First-principles data

IrO2 in P42/mnm was studied in r2SCAN meta-GGA, where its bulk modulus equals 299 GPa.